Simulation summary

When a C substitutional on Ge (C_Ge) (next to 3 Si and 1 Sn) in SnGe2Si5 (Pm) (site fraction 1/8) is calculated with PET-OMAD-S (machine-learned potential), the substitution energy is 1.28 eV.
We ran BEEF-vdW on MgCd4Se2Te3(11-20) (R3m) (6.7 Å thick film) and found that its theoretical direct gap Eg,dir is 1.554 eV.
When a Mn substitutional on Cu (Mn_Cu) (site 2 of 2) in permingeatite (Cu3SbSe4) (site fraction 1/12) is calculated with vdW-DF-cx, the density of states N(E) averaged over approximately EF ± 0.4 eV is 0.397 states/eV per atom, the spin polarization near the Fermi level is 0.09 %, the net spin magnetic moment per cell is 4.464 Bohr magnetons and the maximum site-projected spin moment is 4.213 Bohr magnetons.
We ran HSE06 on a Cd substitutional on In (Cd_In) (4-fold site) in Sr2Pd2In3 (C2/m) (site fraction 1/12) and found that its substitution energy is 0.31 eV.
We ran LDA on a neutral Ge vacancy defect (Vac_Ge) (10-fold site) in Ni7Ge4 (P-6m2) (33-site supercell) and found that its density of states N(E) averaged over approximately EF ± 0.4 eV is 0.641 states/eV per atom.
When a Zr substitutional on La (Zr_La) in LaYPt2 (Amm2) (site fraction 1/6) is calculated with r²SCAN, the substitution energy is 0.44 eV.
We ran LDA on Zr2ZnIn (I4/mmm) (remark: doubtful: it includes the strain energy of another functional's geometry) and found that its formation energy from the elements is -0.33 eV/atom.
When Br substituting for Cl (site 2 of 2) in Ti2HgCl4 (C2/m) (12.5% Br) is calculated with r²SCAN+D3(BJ), the a-axis length is 18.48 Å, the lattice parameter c is 5.885 Å, the average nearest-neighbor distance at the 3-coordinate dopant site is 2.650 Å and the relative change in volume per atom is 2.954 %.